Computed values

SnCa<sub>2</sub>Te<sub>3</sub> in P-3m1, No. 164 by r2SCAN meta-GGA -> net magnetic moment μ 0.00 μ_B/atom
LiHTeO<sub>4</sub> in Pc, No. 7 by HSE06 hybrid DFT -> calculated smallest direct band-gap energy E<sub>g</sub>,dir 4.53 eV